DFT results

With transition-state theory on r2SCAN+rVV10, we obtain for the reaction Mo(CO)6 → Mo(CO)5* + CO at a full inhibitor layer of butanoic acid (bound by nPrCOOH + OH* → C4H7O2* + H2O; 3.4 per nm²) on amorphous SiO2 with 4.1 OH per nm² (1.45 nm² cell, gas at 10 Pa) (remark: not checked against measurements; one patch of a glass that a learned potential made; the slab has a lower form; with estimated vibrations) a common logarithm of the net per-site reaction rate in s⁻¹ at 150 °C, competition from other reactions ignored of -12.6, a common logarithm of the net per-site reaction rate in s⁻¹ at 250 °C, competition from other reactions ignored of -10.2 and a common logarithm of the net per-site reaction rate in s⁻¹ at 350 °C, competition from other reactions ignored of -8.6.